DFT results

| crystal | symmetry | method | compression modulus [GPa] |
|---|---|---|---|
| CdHgSSe | P3m1 | MACE-MPA-0 (machine-learned potential) | 43 |
| ZnSnPBi | I212121 | DFT-PBEsol | 53 |
| ZrSnTe4 | P-3m1 | PBE+D3(BJ) | 33 |
| Hg2Zn2S3Se | P3m1 | DFT-PBEsol | 64 |